First-principles data

When the reaction Ru(cymene)(chd)* → Ru(chd)* + cymene* on Ru(10-15) precovered with 11.8 H per nm² (1.69 nm² cell, chd: 1,3-cyclohexadiene, cymene: p-cymene) is calculated with harmonic transition-state theory on RPBE//rev-vdW-DF2 (remark: the barrier may be far too high, as the path may not begin at the reactant's lowest pose; the barrier may be far too high, as the top wasn't joined to the reactant; no saddle, as the path falls straight to the products; may be too fast, as any rise to the separated fragments isn't counted), the log10 of the reactive uptake coefficient at 300 °C, excluding site blocking by the layer is -12.3. We ran harmonic transition-state theory on r²SCAN+rVV10//rev-vdW-DF2 on CO2* decomposition into CO* and O* on iridium (211) precovered with 7.3 CO nm⁻² (lateral cell area: 1.09 nm²) (remark: the same calculation in rev-vdW-DF2 missed its lab check on clean surfaces' barriers; the layer has a lower arrangement that the search missed; the barrier may be too high, as the path starts above the reactants' lowest state; counts from the reactant's rearranged layer) and found that its log10 of the reactive uptake coefficient at 300 °C, excluding site blocking by the layer is -6.3. We ran harmonic transition-state theory on rev-vdW-DF2 on CH3CH(CH3)OH(ad) → CH3C(CH3)OH(ad) + H(ad) on EtCp/Rh(111) (EtCp precoverage 1.9 × 10¹⁴ cm⁻²) (lateral cell area: 1.57 nm²) (remark: this method missed its lab check on clean surfaces' barriers; any barrier to entering the layer is left out; may be too fast, as any rise to the separated fragments isn't counted) and found that its log10 of the reactive uptake coefficient at 300 °C, excluding site blocking by the layer is -3.5. When the loss of one Cl atom from adsorbed MoCl4 to the Mo(110) surface, leaving MoCl3* and Cl*, at a NH precoverage of 10.7 per nm² (lateral cell area: 1.12 nm²) is calculated with harmonic transition-state theory on rev-vdW-DF2 (remark: this method missed its lab check on clean surfaces' barriers; may be too fast, as any rise to the separated fragments isn't counted), the log10 of the reactive uptake coefficient at 300 °C, excluding site blocking by the layer is 0.0. We ran harmonic transition-state theory on r²SCAN+rVV10//rev-vdW-DF2 on the reaction Ru(Me-amd)2(CO)2* → Ru(Me-amd)(CO)2* + Me-amd* on Al-terminated RuAl(100) precovered with 2.5 CH3 per nm² (1.61 nm² cell, Me-amd: N,N'-dimethylacetamidinate) (remark: the same calculation in rev-vdW-DF2 missed its lab check on clean surfaces' barriers; the barrier may be far too high, as the path may not begin at the reactant's lowest pose; any barrier to entering the layer is left out; DFT didn't follow the whole path; may be too fast, as any rise to the separated fragments isn't counted) and found that its log10 of the reactive uptake coefficient at 300 °C, excluding site blocking by the layer is 0.0. When surface Co(CO)3(NO) splitting into Co(CO)2(NO) and CO, all adsorbed, on Al/Co-terminated CoAl(110) precovered with 4.4 CH3 per nm² (lateral cell area: 0.91 nm²) is calculated with harmonic transition-state theory on rev-vdW-DF2 (remark: this method missed its lab check on clean surfaces' barriers; the saddle has no imaginary mode on a rigid slab; the layer rearranges into a higher form than its reference, and a lower one may exist; may be too fast, as any rise to the separated fragments isn't counted; further bonds break past the saddle), the log10 of the reactive uptake coefficient at 300 °C, excluding site blocking by the layer is 0.0. We ran harmonic transition-state theory on optB88-vdW//rev-vdW-DF2 on the reaction Co(Me-amd)2* → Co(Me-amd)* + Me-amd* on Co/Si-terminated CoSi(100) precovered with 14.1 Si per nm² (1.56 nm² cell, Me-amd: N,N'-dimethylacetamidinate) (remark: the same calculation in rev-vdW-DF2 missed its lab check on clean surfaces' barriers; the barrier may be far too high, as the path may not begin at the reactant's lowest pose; the surface itself rearranges; the saddle is mainly another motion than the bond's breaking; may be too fast, as any rise to the separated fragments isn't counted; DFT didn't follow the whole path) and found that its base-10 logarithm of the reactive sticking coefficient at 300 °C is 0.0. When the reaction Ti(CH3)2Cp2* → Ti(cyclo[CCHCHCHCH])(CH3)2(Cp)* + H* on Si-terminated C54-TiSi2(111) precovered with 8.8 Si per nm² (1.82 nm² cell) is calculated with harmonic transition-state theory on r²SCAN+rVV10//rev-vdW-DF2 (remark: the same calculation in rev-vdW-DF2 missed its lab check on clean surfaces' barriers; the search may have missed a lower arrangement of the layer; may be too fast, as any rise to the separated fragments isn't counted), the base-10 logarithm of the reactive sticking coefficient at 300 °C is -6.0.